Simulation summary

With r2SCANh, we obtain for In2Si2O7 in P2_1/c a computed smallest direct gap of 4.60 eV, a theoretical density of 5.10 g/cm3 and a decomposition energy ΔE_d (compound minus competing phases) of -25 meV/atom. When In2Si2O7 (C2/m) is measured, the density is 5112 kg/m³.
Calculations on a (1 1 0)-oriented surface of half-Heusler ZrCoSb in F-43m with RPBE yield a RPBE-calculated hydrogen adsorption energy ΔE_H* of -0.87 eV.
Calculations on MgZnAs4 in F222 with r²SCAN yield a computed band-gap energy of 1.5 eV.
Calculations on PbTa7O19 in P2 with r²SCAN yield a theoretical density of 8.68 g/cm3, a decomposition energy ΔE_d (compound minus competing phases) of 26 meV/atom and a cohesive energy (E_coh) of 7.07 eV/atom.